{"compound": "CoCd₃Se₂S₂", "space_group": "Amm2", "method": "PBE", "largest single-site spin moment (m_max) [μ_B]": 2.322, "excess enthalpy over a mechanical mixture of Amm2 Cd₃CoS₄ and Amm2 Cd₃CoSe₄ [meV per atom]": 4.859}
{"compound": "ZnMg₅O₆", "space_group": "Amm2", "system": "neutral Zn vacancy (V(Zn)), 48 atoms/cell", "method": "r2SCAN", "largest single-site spin moment (m_max) [μ_B]": 0.209}